compound	system	method	remark	infrared intensity (per cell, field normal to the surface) [km/mol]
α-cristobalite SiO2(101) with 4.9 single silanols per nm²	band of the symmetric Ge-O stretch of OH bonded to Ge (one mode per cell) at the reacting site before the step Ge-O-H* + Hf(NMe2)4 → Ge-O-Hf(NMe2)3* + HNMe2 (earlier: GeCl4 binds at O-H and loses Cl as HCl, then H2O replaces the grafted group's Cl with OH, releasing HCl (three times)), 1.6 nm² cell	rev-vdW-DF2	not checked against measurements; less sure, as it couples to atoms that were held	1.2